Calculated properties

r2SCAN run on indium gallium oxide (amorphous, 3 In per 1 Ga), In atom (bonded to 6 O; 3.41 Å from the defect) at interstitial H (charge +1; as a hydroxyl; nearest metals Ga at 2.3 Å, In at 2.6 Å, In at 2.8 Å, In at 3.0 Å and In at 3.0 Å) (remark: not checked against measurements; a learned potential made the glass; without the cell's charged background, about 0.2 eV higher per unit of positive charge; with the core hole its sign may differ) finished: initial-state contribution to the In 1s binding energy shift from the average over In atoms in the defect-free film = 0.20 eV, change in the atom's initial-state In 1s binding energy on introducing the defect = 0.00 eV
r2SCAN run on In-Ga-Zn oxide (amorphous, 2:1:1 metal atomic ratio), In atom (bonded to 6 O; 3.25 Å from the defect) at interstitial H (charge -1; as H on metal; nearest metals In at 1.8 Å, Zn at 2.0 Å, In at 2.8 Å, In at 2.9 Å and Ga at 2.9 Å) (remark: not checked against measurements; a learned potential made the glass; usually not the lowest form at this charge; without the cell's charged background, about 0.2 eV higher per unit of positive charge; with the core hole its sign may differ) finished: initial-state contribution to the In 1s binding energy shift from the average over In atoms in the defect-free film = -0.45 eV, change in the atom's initial-state In 1s binding energy on introducing the defect = 0.04 eV
r2SCAN run on In-Ga-Zn oxide (amorphous, 4:1:1 metal atomic ratio), In atom (bonded to 6 O; 3.88 Å from the defect) at an O vacancy (charge +2; the missing O was bonded to 4 In; nearest metals In at 2.3 Å, In at 2.3 Å, In at 2.5 Å, In at 2.6 Å and Ga at 3.7 Å) (remark: not checked against measurements; a learned potential made the glass; without the cell's charged background, about 0.2 eV higher per unit of positive charge; with the core hole its sign may differ) finished: initial-state contribution to the In 1s binding energy shift from the average over In atoms in the defect-free film = -0.17 eV, change in the atom's initial-state In 1s binding energy on introducing the defect = 0.09 eV
r2SCAN run on amorphous In-Ga-Zn oxide (In:Ga:Zn = 3:1:1), In atom (bonded to 5 O; 3.07 Å from the defect) at interstitial H (charge +1; as a hydroxyl; nearest metals In at 2.4 Å, In at 2.5 Å, In at 2.6 Å, Ga at 3.1 Å and In at 3.1 Å) (remark: not checked against measurements; a learned potential made the glass; without the cell's charged background, about 0.2 eV higher per unit of positive charge; with the core hole its sign may differ) finished: initial-state contribution to the In 1s binding energy shift from the average over In atoms in the defect-free film = 0.45 eV, change in the atom's initial-state In 1s binding energy on introducing the defect = 0.01 eV
r2SCAN run on low-density amorphous InGaZnO4 (4.75 g/cm³), In atom (with a share of the trapped electrons; neighbours O at 2.04, 2.12 and 2.17 Å; nearest metal In at 2.77 Å; 2.07 Å from the defect) at an O vacancy (charge 0; the missing O was bonded to 2 In and 1 Zn; nearest metals In at 2.1 Å, In at 2.2 Å, Zn at 2.5 Å, Zn at 2.8 Å and Zn at 3.6 Å) (remark: not checked against measurements; a learned potential made the glass; with the core hole its sign may differ) finished: initial-state contribution to the In 1s binding energy shift from the average over In atoms in the defect-free film = 0.57 eV, change in the atom's initial-state In 1s binding energy on introducing the defect = 0.25 eV
r2SCAN run on In-Ga-Zn oxide (amorphous, 1:3:2 metal atomic ratio), In atom (bonded to 5 O; 3.00 Å from the defect) at interstitial H (charge -1; as a hydroxyl; nearest metals Ga at 2.4 Å, Zn at 2.6 Å, In at 3.0 Å, Ga at 3.1 Å and Zn at 3.3 Å) (remark: not checked against measurements; a learned potential made the glass; metals trap two of the electrons, and in HSE06 such forms are almost never as stable as charge +1; includes a lasting rearrangement of the glass; without the cell's charged background, about 0.2 eV higher per unit of positive charge; with the core hole its sign may differ) finished: initial-state contribution to the In 1s binding energy shift from the average over In atoms in the defect-free film = 0.16 eV, change in the atom's initial-state In 1s binding energy on introducing the defect = -0.07 eV
r2SCAN run on In-Ga-Zn oxide (amorphous, 5:1:6 metal atomic ratio), In atom (bonded to 6 O; to 5 O without the defect; 3.51 Å from the defect) at interstitial H (charge -1; as H on metal; nearest metals In at 1.9 Å, In at 2.0 Å, In at 2.2 Å, Zn at 2.9 Å and In at 3.5 Å) (remark: not checked against measurements; a learned potential made the glass; usually not the lowest form at this charge; includes a lasting rearrangement of the glass; without the cell's charged background, about 0.2 eV higher per unit of positive charge; with the core hole its sign may differ) finished: initial-state contribution to the In 1s binding energy shift from the average over In atoms in the defect-free film = -0.26 eV, change in the atom's initial-state In 1s binding energy on introducing the defect = -0.45 eV
r2SCAN run on amorphous In-Ga-Zn oxide (In:Ga:Zn = 3:1:2), In atom (bonded to 6 O; 3.45 Å from the defect) at an O vacancy (charge +2; the missing O was bonded to 1 In, 1 Ga and 2 Zn; nearest metals Zn at 2.3 Å, In at 2.7 Å, Zn at 2.7 Å, Ga at 2.9 Å and Ga at 3.3 Å) (remark: not checked against measurements; a learned potential made the glass; without the cell's charged background, about 0.2 eV higher per unit of positive charge; with the core hole its sign may differ) finished: initial-state contribution to the In 1s binding energy shift from the average over In atoms in the defect-free film = 0.00 eV, change in the atom's initial-state In 1s binding energy on introducing the defect = -0.01 eV
r2SCAN run on In-Ga-Zn oxide (amorphous, 5:1:3 metal atomic ratio), In atom (bonded to 5 O; to 6 O without the defect; 2.41 Å from the defect) at an O vacancy (charge +2; the missing O was bonded to 3 In; nearest metals In at 2.1 Å, In at 2.4 Å, In at 2.5 Å, Ga at 3.1 Å and Zn at 3.5 Å) (remark: not checked against measurements; a learned potential made the glass; without the cell's charged background, about 0.2 eV higher per unit of positive charge; with the core hole its sign may differ) finished: initial-state contribution to the In 1s binding energy shift from the average over In atoms in the defect-free film = 0.18 eV, change in the atom's initial-state In 1s binding energy on introducing the defect = 0.60 eV
r2SCAN run on indium zinc oxide (amorphous, 1 In per 1 Zn), In atom (with a share of the trapped electrons; neighbours O at 2.06, 2.23, 2.24 and 2.26 Å; nearest metal Zn at 2.73 Å; 4.39 Å from the defect) at interstitial H (charge -1; as a hydroxyl; nearest metals Zn at 2.4 Å, Zn at 2.5 Å, In at 2.5 Å, In at 2.6 Å and In at 2.7 Å) (remark: not checked against measurements; a learned potential made the glass; it may ionize in a larger cell; metals trap two of the electrons, and in HSE06 such forms are almost never as stable as charge +1; includes a lasting rearrangement of the glass; without the cell's charged background, about 0.2 eV higher per unit of positive charge; with the core hole its sign may differ) finished: initial-state contribution to the In 1s binding energy shift from the average over In atoms in the defect-free film = -0.01 eV, change in the atom's initial-state In 1s binding energy on introducing the defect = 0.13 eV
r2SCAN run on indium zinc oxide (amorphous, 2 In per 1 Zn), In atom (with a share of the trapped electrons; neighbours O at 2.20, 2.21, 2.27, 2.30 and 2.32 Å; nearest metal Zn at 2.91 Å; 2.67 Å from the defect) at interstitial H (charge -1; as a hydroxyl; nearest metals Zn at 2.3 Å, Zn at 2.5 Å, In at 2.7 Å, In at 2.9 Å and In at 2.9 Å) (remark: not checked against measurements; a learned potential made the glass; it may ionize in a larger cell; metals trap two of the electrons, and in HSE06 such forms are almost never as stable as charge +1; includes a lasting rearrangement of the glass; without the cell's charged background, about 0.2 eV higher per unit of positive charge; with the core hole its sign may differ) finished: initial-state contribution to the In 1s binding energy shift from the average over In atoms in the defect-free film = 0.12 eV, change in the atom's initial-state In 1s binding energy on introducing the defect = 0.25 eV
r2SCAN run on indium gallium oxide (amorphous, 2 In per 1 Ga), In atom (bonded to 5 O; to 4 O without the defect; 3.71 Å from the defect) at an O vacancy holding one H (charge -1; as H on metal; the missing O was bonded to 2 In and 1 Ga; nearest metals In at 1.4 Å, In at 1.9 Å, Ga at 2.2 Å, In at 3.4 Å and In at 3.4 Å) (remark: not checked against measurements; a learned potential made the glass; metals trap two of the electrons, and in HSE06 such forms are almost never as stable as charge +1; without the cell's charged background, about 0.2 eV higher per unit of positive charge; with the core hole its sign may differ) finished: initial-state contribution to the In 1s binding energy shift from the average over In atoms in the defect-free film = -0.32 eV, change in the atom's initial-state In 1s binding energy on introducing the defect = -0.46 eV
r2SCAN run on In-Ga-Zn oxide (amorphous, 1:3:6 metal atomic ratio), In atom (bonded to 5 O; 3.18 Å from the defect) at interstitial H (charge +1; as a hydroxyl; nearest metals Zn at 2.2 Å, Zn at 2.4 Å, Zn at 2.4 Å, Ga at 2.6 Å and Zn at 2.8 Å) (remark: not checked against measurements; a learned potential made the glass; includes a lasting rearrangement of the glass; without the cell's charged background, about 0.2 eV higher per unit of positive charge; with the core hole its sign may differ) finished: initial-state contribution to the In 1s binding energy shift from the average over In atoms in the defect-free film = 0.14 eV, change in the atom's initial-state In 1s binding energy on introducing the defect = 0.09 eV
r2SCAN run on amorphous In-Ga-Zn oxide (In:Ga:Zn = 4:2:3), In atom (neighbours O at 2.06, 2.11, 2.17, 2.20 and 2.29 Å; nearest metal In at 3.18 Å), defect-free, quenched sample 5 (remark: not checked against measurements; a learned potential made the glass) finished: initial-state contribution to the In 1s binding energy shift from the average over In atoms in the defect-free film = 0.18 eV
r2SCAN run on amorphous In-Ga oxide (In:Ga = 1:2), In atom (bonded to 6 O; 3.03 Å from the defect) at an O vacancy holding one H (charge -1; as H on metal; the missing O was bonded to 2 In and 1 Ga; nearest metals Ga at 1.5 Å, In at 2.0 Å, In at 2.4 Å, Ga at 3.0 Å and Ga at 3.4 Å) (remark: not checked against measurements; a learned potential made the glass; metals trap two of the electrons, and in HSE06 such forms are almost never as stable as charge +1; without the cell's charged background, about 0.2 eV higher per unit of positive charge; with the core hole its sign may differ) finished: initial-state contribution to the In 1s binding energy shift from the average over In atoms in the defect-free film = 0.19 eV, change in the atom's initial-state In 1s binding energy on introducing the defect = -0.32 eV
r2SCAN run on In-Ga-Zn oxide (amorphous, 10:1:1 metal atomic ratio), In atom (bonded to 6 O; to 5 O without the defect; 3.85 Å from the defect) at an O vacancy holding one H (charge -1; as H on metal; the missing O was bonded to 3 In; nearest metals In at 2.1 Å, In at 2.2 Å, In at 2.3 Å, In at 2.6 Å and In at 3.6 Å) (remark: not checked against measurements; a learned potential made the glass; it may ionize in a larger cell; metals trap two of the electrons, and in HSE06 such forms are almost never as stable as charge +1; without the cell's charged background, about 0.2 eV higher per unit of positive charge; with the core hole its sign may differ) finished: initial-state contribution to the In 1s binding energy shift from the average over In atoms in the defect-free film = -0.50 eV, change in the atom's initial-state In 1s binding energy on introducing the defect = -0.57 eV
r2SCAN run on amorphous In-Ga-Zn oxide (In:Ga:Zn = 1:4:1), In atom (neighbours O at 2.03, 2.07, 2.12, 2.15 and 2.26 Å; nearest metal Ga at 2.97 Å), defect-free, quenched sample 1 (remark: not checked against measurements; a learned potential made the glass) finished: initial-state contribution to the In 1s binding energy shift from the average over In atoms in the defect-free film = 0.01 eV
r2SCAN run on In2O3 in the amorphous phase, In atom (with a share of the trapped electrons; neighbours O at 2.18, 2.19, 2.20 and 2.23 Å; nearest metal In at 2.86 Å; 1.82 Å from the defect) at an O vacancy (charge 0; the missing O was bonded to 3 In; nearest metals In at 1.8 Å, In at 1.8 Å, In at 2.5 Å, In at 3.4 Å and In at 3.7 Å) (remark: not checked against measurements; a learned potential made the glass; with the core hole its sign may differ) finished: initial-state contribution to the In 1s binding energy shift from the average over In atoms in the defect-free film = 0.74 eV, change in the atom's initial-state In 1s binding energy on introducing the defect = 0.38 eV
r2SCAN run on amorphous In-Ga-Zn oxide (In:Ga:Zn = 2:3:1), In atom (bonded to 6 O; 3.44 Å from the defect) at an O vacancy holding two H (charge 0; as two H on metals; the missing O was bonded to 2 In, 1 Ga and 1 Zn; nearest metals In at 1.8 Å, Ga at 2.1 Å, Zn at 2.4 Å, In at 2.4 Å and In at 3.4 Å) (remark: not checked against measurements; a learned potential made the glass; with the core hole its sign may differ) finished: initial-state contribution to the In 1s binding energy shift from the average over In atoms in the defect-free film = -0.26 eV, change in the atom's initial-state In 1s binding energy on introducing the defect = 0.13 eV
r2SCAN run on In-Ga-Zn oxide (amorphous, 1:2:1 metal atomic ratio), In atom (bonded to 5 O; 2.90 Å from the defect) at an O vacancy holding one H (charge -1; as H on metal; the missing O was bonded to 1 In and 2 Ga; nearest metals Ga at 1.9 Å, In at 2.5 Å, Ga at 2.7 Å, In at 3.0 Å and In at 3.6 Å) (remark: not checked against measurements; a learned potential made the glass; metals trap two of the electrons, and in HSE06 such forms are almost never as stable as charge +1; includes a lasting rearrangement of the glass; without the cell's charged background, about 0.2 eV higher per unit of positive charge; with the core hole its sign may differ) finished: initial-state contribution to the In 1s binding energy shift from the average over In atoms in the defect-free film = 0.64 eV, change in the atom's initial-state In 1s binding energy on introducing the defect = 0.11 eV
r2SCAN run on indium gallium oxide (amorphous, 1 In per 1 Ga), In atom (bonded to 5 O; 3.75 Å from the defect) at an O vacancy holding one H (charge +1; as H on metal; the missing O was bonded to 4 In; nearest metals In at 2.2 Å, In at 2.3 Å, In at 2.4 Å, In at 2.5 Å and In at 3.7 Å) (remark: not checked against measurements; a learned potential made the glass; without the cell's charged background, about 0.2 eV higher per unit of positive charge; with the core hole its sign may differ) finished: initial-state contribution to the In 1s binding energy shift from the average over In atoms in the defect-free film = 0.07 eV, change in the atom's initial-state In 1s binding energy on introducing the defect = 0.22 eV
r2SCAN run on amorphous In-Ga-Zn oxide (In:Ga:Zn = 1:1:2), In atom (bonded to 4 O and 1 H; to 5 O without the defect; 2.21 Å from the defect) at an O vacancy holding one H (charge +1; as H on metal; the missing O was bonded to 1 In, 1 Ga and 2 Zn; nearest metals Zn at 2.0 Å, Zn at 2.0 Å, In at 2.2 Å, Ga at 2.5 Å and Zn at 3.4 Å) (remark: not checked against measurements; a learned potential made the glass; without the cell's charged background, about 0.2 eV higher per unit of positive charge; with the core hole its sign may differ) finished: initial-state contribution to the In 1s binding energy shift from the average over In atoms in the defect-free film = 0.82 eV, change in the atom's initial-state In 1s binding energy on introducing the defect = 0.53 eV
r2SCAN run on indium zinc oxide (amorphous, 1 In per 3 Zn), In atom (bonded to 4 O; to 6 O without the defect; 2.65 Å from the defect) at an O vacancy (charge +2; the missing O was bonded to 2 In and 2 Zn; nearest metals In at 2.1 Å, Zn at 2.6 Å, Zn at 2.6 Å, In at 2.7 Å and Zn at 3.2 Å) (remark: not checked against measurements; a learned potential made the glass; includes a lasting rearrangement of the glass; without the cell's charged background, about 0.2 eV higher per unit of positive charge; with the core hole its sign may differ) finished: initial-state contribution to the In 1s binding energy shift from the average over In atoms in the defect-free film = 0.34 eV, change in the atom's initial-state In 1s binding energy on introducing the defect = 0.48 eV
r2SCAN run on indium zinc oxide (amorphous, 5 In per 1 Zn), In atom (bonded to 6 O; 3.79 Å from the defect) at an O vacancy holding two H (charge 0; as two H on metals; the missing O was bonded to 3 In; nearest metals In at 2.0 Å, In at 2.1 Å, In at 2.3 Å, In at 2.8 Å and In at 3.3 Å) (remark: not checked against measurements; a learned potential made the glass; with the core hole its sign may differ) finished: initial-state contribution to the In 1s binding energy shift from the average over In atoms in the defect-free film = -0.02 eV, change in the atom's initial-state In 1s binding energy on introducing the defect = -0.14 eV